Q: What does DFT (r2SCAN) give for an In atom (bonded to 5 O; 3.34 Å from the defect) at interstitial H (charge -1; as H on metal; nearest metals Ga at 1.6 Å, Zn at 1.7 Å, In at 3.3 Å, Ga at 3.4 Å and In at 3.4 Å) in a-InGaZnO₄ (low density, 5.24 g/cc) (remark: not checked against measurements; a learned potential made the glass; usually not the lowest form at this charge; without the cell's charged background, about 0.2 eV higher per unit of positive charge; with the core hole its sign may differ)?
A: The initial-state In 1s binding energy relative to the average for indium in the defect-free film is 0.10 eV and the ΔEB(In 1s, initial state) with respect to the same site in the defect-free cell is 0.07 eV.

Task: estimate the DFT (r2SCAN) result for an In atom (neighbours O at 2.09, 2.12, 2.21 and 2.23 Å; H at 1.74 Å; nearest metal Zn at 3.28 Å; 1.74 Å from the defect) at interstitial H (charge -1; as H on metal; nearest metals In at 1.7 Å, Zn at 2.3 Å, Ga at 3.0 Å, In at 3.4 Å and In at 3.4 Å) in amorphous In-Ga-Zn oxide (In:Ga:Zn = 2:1:1) (remark: not checked against measurements; a learned potential made the glass; usually not the lowest form at this charge; without the cell's charged background, about 0.2 eV higher per unit of positive charge; with the core hole its sign may differ).
Answer: initial-state In 1s binding energy relative to the average for indium in the defect-free film -0.29 eV and ΔEB(In 1s, initial state) with respect to the same site in the defect-free cell -0.75 eV